formula  space group  case  method  remark  result
freestanding (110)-oriented HfO$_{2}$ thin film 8 cation layers thick, cut from the ferroelectric orthorhombic Pca2_1 phase  -  uncapped slab with 2×1 periodicity, polar axis ∥ c  r2SCAN+rVV10  not checked against measurements  polar displacement in the middle of the film as a fraction of the bulk value, along the bulk displacement direction 96 %; modulus of the in-plane polar displacement u$_{IP}$ (cations relative to anions, slab centre) 0.277 Å; unsigned cation–anion polar displacement along the film normal at mid-thickness 0.000 Å
copper (Cu)  Fm-3m  phosphorus atoms randomly occupying copper lattice sites, c = 5.8/100 per lattice site, no phonons, direction-averaged  PBEsol + Kubo-Greenwood  not checked against measurements  ρ$_{0}$ 32.1 μΩ-cm; specific residual resistivity of the defects ρ$_{0}$/c 5.6 μΩ cm per % of sites
β-Si$_{3}$N$_{4}$(0001) with 6.0 surface NH$_{2}$ and 6.0 surface NH species per square nanometre  -  reaction N-Hf(C5H5)(NMe2)2* + N2H4 → N-Hf(C5H5)(NMe2)(NHNH2)* + HNMe2 (co-reactant's ligand exchange; following N-H* + HfCp(NMe2)3 → N-Hf(C5H5)(NMe2)2* + HNMe2; the grafted Hf is bonded to one NH of the surface), slab model with a 1.50 nm² lateral cell  transition-state theory on rev-vdW-DF2//r2SCAN+rVV10  r2SCAN+rVV10 missed its lab check on barriers  log10 of the rate constant in s⁻¹ from the adsorbed state at 300 °C 5.4; log10 of the rate constant in s⁻¹ from the adsorbed state at 400 °C 6.4
reaction TiF$_{2}$Cl$_{2}$(g) → TiFCl$_{2}$(g) + F(g)  -  -  r2SCAN-D4//ωB97X-D3(BJ)  not checked against measurements  ΔE$_{diss}$(0 K) 5.83 eV
W at the Σ13 (510)[001] symmetric tilt grain boundary in bcc Mo  -  one solute atom per 0.76 nm²  RPBE  only its sign in r2SCAN was checked against measurements  Δ(2γ_int) per solute atom in the Rice-Wang model, solute at its most stable site on either fracture surface (negative = embrittling) -0.03 eV
clean alpha-phase MoO$_{3}$(010) substrate after BCl$_{3}$ adsorption  -  0.77 intact molecules per nm²  r2SCAN+rVV10  not checked against measurements  energy of adsorption, negative when adsorption is favorable -0.31 eV
polar dissociation of an isolated WF$_{2}$(OH) molecule to WF(OH)⁺ and F⁻ by electron impact  -  -  ωB97M-V//ωB97X-D3(BJ)  not checked against measurements; a ground state's spin is unsure  0 K thermochemical limit for the reaction 9.71 eV
amorphous InGaZnO4  -  Ga atom (bonded to 4 O; 3.08 Å from the defect) at an O vacancy holding one H (charge -1; as H on metal; the missing O was bonded to 2 Ga and 1 Zn; nearest metals Ga at 1.9 Å, Zn at 2.1 Å, Ga at 2.7 Å, Ga at 3.1 Å and Zn at 3.4 Å)  HSE06 on r2SCAN geometries  such values missed their lab check; a learned potential made the glass; it may ionize in a larger cell; metals trap two of the electrons, and in HSE06 such forms are almost never as stable as charge +1  quadrupole interaction constant C_Q of the ⁷¹Ga nucleus -14.4 MHz
AlCl3(ads) on bare β-phase Ga2O3(010)  -  molecular adsorbate, areal density 0.73 nm⁻²  RPBE-D3//r2SCAN+rVV10  not checked against measurements; counts from the monomer, though the vapour can be largely dimers; the surface is metastable, as it has a lower form; at best metastable, as a reacted form is lower in r2SCAN+rVV10  energy of adsorption, negative when adsorption is favorable -2.76 eV
reaction Ti(N(CH3)2)2* → Ti(N(CH3)2)* + N(CH3)2* on Si-terminated TiSi(210) (axes b < c < a)  -  -  r2SCAN+rVV10//rev-vdW-DF2  this method puts whole depositions too far uphill  surface reaction energy ΔE, each adsorbate in its own cell 0.99 eV
Li on free-standing pristine 1L 1H-MoS$_{2}$ under +4% biaxial strain (tensile)  -  -  HSE06+rVV10 on r2SCAN+rVV10 geometries  the same calculation in r2SCAN+rVV10 missed its lab check  binding energy at the most stable site, relative to the free atom (positive = bound) 2.63 eV; saddle-point energy for permeation relative to the free atom 0.44 eV
silver (Ag)  Fm-3m  under (001)[100] shear, all other stress components relaxed  DFT (r2SCAN)  -  lowest vibrational frequency of a small supercell strained 10.5% in shear (rigid translations removed, imaginary shown as negative) 0.76 THz
La_Hf–V_O pair at the 180° (010) DW in polar o-phase Hf$_{0.5}$Zr$_{0.5}$O$_{2}$ (Pca2_1)  -  opposite sign of tetragonal distortion in the two domains, no polar-layer offset, local Pbca structure, cations layered along [001], defect of charge +1 at fractional coordinates (0, 0, 0) and (0.25, -0.25, -0.25) of the paraelectric parent, 3-coordinated oxygen site, wall area 53 Å² per defect, oxygen crosses the cation plane as the wall moves  r2SCAN on r2SCAN+rVV10 geometries  not checked against measurements; the defect partly reverses its neighbours; the defect changes its form as the wall passes; a layer can be half reversed, so the wall's places are only nominal; a lower path may be missing; a lower form on the path isn't counted; a well on the path isn't counted; an upper bound; uncorrected for its images' field, which can attract the wall  E$_{b}$ (wall step through the defect, easier direction) 1.271 eV; energy barrier for the DW to step through the point defect, hard direction of motion 1.523 eV
α-cristobalite SiO2(101) with 4.9 single silanols per nm²  -  etch step (*O)3SiF + HCl(g) + NH3(g) → (*O)2SiClF + *OH + NH3(g) (HCl breaking the Si-O back bond, with NH3 as the proton's relay), 1.63 nm² cell  HSE06-D3(BJ)//r2SCAN+rVV10  the saddle covers only a later part of the step  computed thin-slab band gap including surface states at the transition state 7.25 eV
wurtzite ZnO  P63mc  Pd on Zn's site  r2SCAN with HSE06 band edges  a further charge may be stable  most positive stable charge 1 e
bare W(110) versus amorphous Si3N4 with 4.3 NH2 and 4.3 NH per nm²  -  initial uptake of tetrakis(dimethylamido)molybdenum after the inhibitor acetic acid (100 Pa; a full layer wherever it stays), precursor at 10 Pa  transition-state theory on r2SCAN+rVV10 (no better than guessing on published processes)  this method missed its lab check on sticking probabilities; first steps on ideal surfaces, not a film's selectivity; one patch of a glass that a learned potential made; the reference surface relaxed to a lower form; the slab has a lower form; this approach missed its lab check on selectivity; uptake on Si3N4 may be too low; uptake on W(110) is rough  orders of magnitude by which uptake on W(110) is faster than on Si$_{3}$N$_{4}$ at 150 °C -38.2; orders of magnitude by which uptake on W(110) is faster than on Si$_{3}$N$_{4}$ at 250 °C -31.6; orders of magnitude by which uptake on W(110) is faster than on Si$_{3}$N$_{4}$ at 350 °C -27.0
O vacancy with added NH near the a-Al$_{2}$O$_{3}$/a-In$_{3}$GaZn$_{2}$O$_{8}$ interface  -  d$_{int}$ = 0.4 Å (in a-In$_{3}$GaZn$_{2}$O$_{8}$, from interface #1)  HISS  one site in one model; includes a wider rearrangement of the stack; the same calculation in HSE06 missed its lab check  thermodynamic charge-state transition energy (+3/0) measured from the valence band top of amorphous In$_{3}$GaZn$_{2}$O$_{8}$ 2.14 eV
a free-standing (101) film of 8 cation layers cut from polar orthorhombic (Pca21) ZrO2  -  polar axis c, at -1.5% biaxial strain, bare, faces named by its polarization as cut  one-shot HSE06 on r2SCAN+rVV10 orbitals and geometries  not checked against measurements; the film left that phase as it relaxed, and what it became depends on the search; the k-mesh can miss a band edge  ionization potential E$_{vac}$ − E$_{VBM}$ at the positively polarized surface 6.90 eV; IP (P⁻ surface) 6.89 eV; EA (positive polar face) 1.87 eV; electron affinity (EA) on the face with negative polarisation charge 1.86 eV; computed band-gap energy (counting any surface states) 5.0 eV
reaction (MeCp)* + O* → cyclo[C(CH2)CHCHCHCH]* + OH* on Pt(111)  -  -  rev-vdW-DF2  not checked against measurements  surface reaction energy ΔE, each adsorbate in its own cell -0.30 eV
ruthenium vacancy on the Al/Ru-terminated (110) face of Ru$_{2}$Al$_{3}$ in the Os$_{2}$Al$_{3}$ structure  -  ideal, unreconstructed surface  DFT (r2SCAN)  not checked against measurements; uses lower magnetic states in which it wasn't relaxed; this ideal face wouldn't be stable in equilibrium  Vineyard frequency prefactor, hop along [-110] 14 THz; size of the imaginary frequency along the reaction coordinate at the transition state, migration along [-110] 2.4 THz
electron-impact cracking of Si$_{2}$H$_{6}$ gas to Si$_{2}$H$_{5}$⁺ + H + 2e⁻  -  -  r2SCAN-D4//ωB97X-D3(BJ)  not checked against measurements  0 K thermochemical limit for the reaction 11.43 eV
gaseous AlMe2(OAc)  -  name: (acetato)dimethylaluminium  CCSD(T)//ωB97X-D3(BJ)  not checked against measurements; the ion is at best metastable  adiabatic electron affinity -0.22 eV; vertical detachment energy of the anion 1.20 eV
Si$_{32}$C$_{16}$O$_{48}$H$_{32}$ supercell representing OSG (SiCOH) with one CH$_{2}$ bridge per three oxygen bridges  -  reaction Si-C + HCl → Si-Cl + H-C of one molecule with one Si-C bond, 3-bond average, typical sites  r2SCAN+rVV10  this method missed its lab check on reaction energies; the glass is a bond-switching model  overall reaction energy from the free gas molecule and guest-free glass to the product (negative if downhill) 0.21 eV
gaseous Mo(EtCp)(CO)2⁺  -  singlet, rearranged, cation of: dicarbonyl(ethylcyclopentadienyl)molybdenum  PBE0-D3(BJ)//ωB97X-D3(BJ)  a ground state's spin is unsure  triplet energy relative to the singlet (without ZPE) 0.02 eV
gallium dangling bond back-bonded to three nitrogen atoms near the interface of SiO$_{2}$ on polar Al$_{0.25}$Ga$_{0.75}$N faces  -  0.6 Å into the Al0.25Ga0.75N from interface 1, the metal face, (0001), of Al0.25Ga0.75N against SiO2, total charge +1, reaction: Ga-H + H on an anion → bare Ga + H2  DFT (r2SCAN)  one path at one site in one model; not checked against measurements  E$_{saddle}$ w.r.t. isolated dangling bond (q = 0) + H$_{2}$(g) + hole at the Al$_{0.25}$Ga$_{0.75}$N VB edge -2.13 eV; E$_{FS}$ relative to isolated DB⁰ + H$_{2}$(g) + h⁺ at the Al$_{0.25}$Ga$_{0.75}$N VBM -2.34 eV
Si(100)-(2×1), with one H on each dimer atom  -  etch step (*Si)2(*SiH)SiH + CF2(g) → (*Si)2SiH-CF2-*SiH (CF2 inserting into the Si-Si dimer bond), 1.18 nm² cell  r2SCAN+rVV10  this method missed its lab check on barriers  E(TS) − E(adsorbed state) 0.40 eV; TS energy relative to separated reactants 0.22 eV; backward reaction barrier 2.74 eV; overall activation energy, taken as the largest climb from any state to a later one 0.40 eV
hydrogen interstitial defect in amorphous In-Ga-Zn oxide of metal composition In:Ga:Zn = 1:2:1  -  171-atom model no. 1, E$_{F}$ = E$_{CBM}$, chemical potential from ½H$_{2}$  DFT (r2SCAN)  a learned potential made the glass; not checked against measurements  formation energy of the most favorable site in the +1 charge state -1.04 eV; E$_{form}$ at the most stable site (q = -1, hydride only for q = -1) 0.59 eV
Si0.5Ge0.5(100), with OH on each dimer's Si and H on its Ge, on alternate sides of the row  -  reaction O-H* + SiMe3(NMe2) → O-SiMe3* + HNMe2 (SiMe3(NMe2) = (dimethylamino)trimethylsilane), 1.22 nm² of surface per supercell  ωB97M-V//r2SCAN+rVV10  not checked against measurements; one random arrangement of the alloy  E(adsorbed products) − E(separated reactants) -1.38 eV; reaction energy from the separated reactants to the separated products -1.04 eV; byproduct desorption energy, E$_{des}$ 0.34 eV
Ca-Ta co-doped h-BN-like AlN (8.33% Ca, 4.17% Ta of cation sites), constrained to be planar  -  zero stress, one Al$_{42}$Ca$_{4}$Ta$_{2}$N$_{48}$ special quasirandom structure (SQS)  DFT-LDA  not checked against measurements  lattice parameter a 3.347 Å; unit-cell parameter c 4.186 Å
the gas-phase dissociative electron attachment e⁻ + Ti(NH2)4 → Ti(NH2)3 + NH2⁻  -  -  PBE0-D3(BJ)//ωB97X-D3(BJ)  not checked against measurements  0 K thermochemical limit for the reaction 2.98 eV
amorphous InZnO_x (In/Zn = 1/3)  -  In atom (with a share of the trapped electrons; neighbours O at 2.13, 2.25, 2.25 and 2.27 Å; nearest metal Zn at 2.70 Å; 4.24 Å from the defect) at interstitial H (charge -1; as a hydroxyl; nearest metals Zn at 2.2 Å, Zn at 2.3 Å, In at 2.5 Å, In at 2.6 Å and In at 2.6 Å)  r2SCAN ΔSCF  not checked against measurements; a learned potential made the glass; it may ionize in a larger cell; metals trap two of the electrons, and in HSE06 such forms are almost never as stable as charge +1; includes a lasting rearrangement of the glass; without the cell's charged background, about 0.2 eV higher per unit of positive charge  In 3d core-level shift (CLS) from the mean In binding energy in the pristine film -0.25 eV
tungsten (W)  Im-3m  N$_{i}$ migration, exposed to N$_{2}$ at 1 bar, extrapolated from infinite dilution, ignoring compound formation  r2SCAN+rVV10 + harmonic transition-state theory on rescaled r2SCAN geometries and vibrations  the same calculation in r2SCAN missed its lab check on diffusivities  common logarithm of the permeability coefficient in atoms per metre per second at 100 °C -12.7; common logarithm of the permeability coefficient in atoms per metre per second at 400 °C 1.0; common logarithm of the permeability coefficient in atoms per metre per second at 800 °C 7.4